Simulation summary

A (110)-oriented surface of orthorhombic HfZr₅N₃ (hafnium zirconium nitride) [#65] (outermost layer half a layer of N, subsurface Hf) was studied in r²SCAN, where its vertical relaxation of surface nitrogen (negative towards the centre of the slab) equals -0.58 Å. Within r²SCAN, a (001)-oriented surface of orthorhombic NpSi (neptunium silicide) [#63] (outermost layer Si, subsurface 2 Np) is found to have a vertical relaxation of surface silicon (negative towards the centre of the slab) of -0.10 Å. Within r²SCAN, a (112̄)-oriented surface of yavapaiite-type BaHfO₈P₂ (outermost layer O, subsurface O, O and PO) is found to have a vertical relaxation of surface oxygen (negative towards the centre of the slab) of -0.21 Å. Within r²SCAN, a (010)-oriented surface of monoclinic Ca₂INaO₆ [#14] (outermost layer O, subsurface O) is found to have a vertical relaxation of surface oxygen (negative towards the centre of the slab) of -0.16 Å. Within r²SCAN, a (301)-oriented surface of tetragonal Mn-Pt compound MnPt₈ [#139] (outermost layer MnPt₈, subsurface MnPt₈) is found to have a vertical relaxation of surface platinum (negative towards the centre of the slab) of -0.01 Å and a vertical relaxation of surface manganese (negative towards the centre of the slab) of 0.06 Å. A (011)-oriented surface of orthorhombic NO₂Zr₆ [#58] (outermost layer Zr₂O, subsurface Zr₂N) was studied in r²SCAN, where its vertical relaxation of surface zirconium (negative towards the centre of the slab) equals -0.09 Å and its vertical relaxation of surface oxygen (negative towards the centre of the slab) equals -0.15 Å. A (111̄)-oriented surface of monoclinic CsF₇Sb₂ [#15] (outermost layer F, subsurface F) was studied in r²SCAN, where its vertical relaxation of surface fluorine (negative towards the centre of the slab) equals -0.12 Å. Within r²SCAN, a (100)-oriented surface of orthorhombic AsSSm [#62] (outermost layer S, subsurface Sm) is found to have a vertical relaxation of surface sulfur (negative towards the centre of the slab) of 0.07 Å. Within r²SCAN, the (010) surface of CaV2O6·4H2O [P-1] (ending in H over O (out of OH), H (out of OH), H and O) is found to have a vertical relaxation of surface hydrogen (negative towards the centre of the slab) of 0.05 Å. Within r²SCAN, a (010)-oriented surface of η2-AlCu (outermost layer AlCu, subsurface AlCu) is found to have a vertical relaxation of surface copper (negative towards the centre of the slab) of 0.00 Å. Within r²SCAN, a (213̄4)-oriented surface of rhombohedral Sr₃RuO₆ (strontium ruthenium oxide) [#148] (outermost layer Sr, subsurface SrO₆, Sr and 2 Ru) is found to have a vertical relaxation of surface strontium (negative towards the centre of the slab) of -0.30 Å. Within r²SCAN, a (110)-oriented surface of AuCu3-type MgPd₃ (outermost layer half a layer of Pd, subsurface MgPd) is found to have a vertical relaxation of surface palladium (negative towards the centre of the slab) of -0.15 Å. The (001) surface of AgHg2GaS4 [I-42m] (ending in half a plane of Hg over 2 S) was studied in r²SCAN, where its vertical relaxation of surface mercury (negative towards the centre of the slab) equals -1.19 Å. Within r²SCAN, the (110) surface of B2 ZrRu [Pm-3m] (ending in ZrRu over ZrRu) is found to have a vertical relaxation of surface zirconium (negative towards the centre of the slab) of 0.04 Å and a vertical relaxation of surface ruthenium (negative towards the centre of the slab) of -0.20 Å. The (001) surface of MgMo2Si2 [P4/mbm] (ending in half a plane of MgSi2 over 2 Mo) was studied in r²SCAN, where its vertical relaxation of surface magnesium (negative towards the centre of the slab) equals -0.19 Å and its vertical relaxation of surface silicon (negative towards the centre of the slab) equals -0.15 Å. Within r²SCAN, a (111̄)-oriented surface of monoclinic B₄LaO₁₂Sc₃ [#15] (outermost layer O, subsurface 2 O) is found to have a vertical relaxation of surface oxygen (negative towards the centre of the slab) of -0.13 Å. The (31-1) surface of HgCdO2 [C2/m] (ending in O over HgCd) was studied in r²SCAN, where its vertical relaxation of surface oxygen (negative towards the centre of the slab) equals -0.01 Å. A (001)-oriented surface of tetragonal BiIn₃Te₂ (bismuth indium telluride) [#139] (outermost layer Te, subsurface In) was studied in r2SCAN+rVV10, where its vertical relaxation of surface tellurium (negative towards the centre of the slab) equals 0.16 Å. Within r²SCAN, a (100)-oriented surface of monoclinic La-Ni-Al compound La₃Ni₄Al₂ [#12] (outermost layer half a layer of La, subsurface Ni) is found to have a vertical relaxation of surface lanthanum (negative towards the centre of the slab) of -0.33 Å. Within r2SCAN+rVV10, a (001)-oriented surface of orthorhombic Pr(HPO₃)(H₂PO₂)·2H₂O [#19] (outermost layer H, subsurface H and H) is found to have a vertical relaxation of surface hydrogen (negative towards the centre of the slab) of -0.36 Å. Within r2SCAN+U, a (010)-oriented surface of monoclinic Ba₅Mo₂O₁₀ (barium molybdenum oxide) [#9] (outermost layer half a layer of Ba₄O₂, subsurface O) is found to have a vertical relaxation of surface barium (negative towards the centre of the slab) of -0.26 Å and a vertical relaxation of surface oxygen (negative towards the centre of the slab) of 0.20 Å. A (110)-oriented surface of orthorhombic O₄SbTa [#52] (outermost layer O, subsurface O, O, Ta and O) was studied in r²SCAN, where its vertical relaxation of surface oxygen (negative towards the centre of the slab) equals -0.01 Å. A (101̄0)-oriented surface of trigonal Ni-Rh-Ga compound NiRh₃Ga₂ [#164] (outermost layer half a layer of NiRh, subsurface RhGa) was studied in r²SCAN, where its vertical relaxation of surface nickel (negative towards the centre of the slab) equals -0.15 Å and its vertical relaxation of surface rhodium (negative towards the centre of the slab) equals -0.29 Å. The (001) surface of SrCuSbOSe2 [P21/m] (ending in Cu over Se) was studied in r²SCAN, where its vertical relaxation of surface copper (negative towards the centre of the slab) equals -0.89 Å. Within r2SCAN+rVV10, the (101) surface of CuHg2GaTe4 [I-42m] (ending in half a plane of Cu over Te) is found to have a vertical relaxation of surface copper (negative towards the centre of the slab) of -1.21 Å. Within r²SCAN, a (100)-oriented surface of monoclinic Ba-Pt-In-Sn compound BaPt₂InSn [#11] (outermost layer Sn, subsurface Pt) is found to have a vertical relaxation of surface tin (negative towards the centre of the slab) of 0.08 Å. Within r²SCAN, a (100)-oriented surface of orthorhombic TaCoB₂ (tantalum cobalt boride) [#62] (outermost layer Co, subsurface Ta) is found to have a vertical relaxation of surface cobalt (negative towards the centre of the slab) of -0.04 Å. A (100)-oriented surface of orthorhombic LaPd₂Ge (lanthanum palladium germanide) [#62] (outermost layer La, subsurface Ge) was studied in r²SCAN, where its vertical relaxation of surface lanthanum (negative towards the centre of the slab) equals -0.19 Å. The (10-1) surface of M'-YTaO4 [P2/c] (ending in O over O and YTa) was studied in r²SCAN, where its vertical relaxation of surface oxygen (negative towards the centre of the slab) equals 0.25 Å. Within r2SCAN+U, the (010) surface of Cs2Fe(SO4)2·6H2O [P21/c] (ending in O over OH) is found to have a vertical relaxation of surface oxygen (negative towards the centre of the slab) of -0.02 Å. The (001) surface of InSb3S6 [P21/m] (ending in S over Sb and S) was studied in r2SCAN+rVV10, where its vertical relaxation of surface sulfur (negative towards the centre of the slab) equals -0.03 Å. Within r²SCAN, a (311)-oriented surface of cubic Laves phase HfMo₂ (outermost layer half a layer of Mo, subsurface Hf) is found to have a vertical relaxation of surface molybdenum (negative towards the centre of the slab) of -0.24 Å.